* P4mm BaTiO3(210), distorted by relaxation, on Pm-3m RuAl(110): r2SCAN+rVV10 (remark: this method missed its lab check) bulk electronic dielectric constant of the film material normal to the interface 5.81
* Pm-3m SrTiO3(110), distorted by relaxation, on monolayer WS2: r2SCAN+rVV10 (remark: this method missed its lab check) bulk electronic dielectric constant of the film material normal to the interface 5.65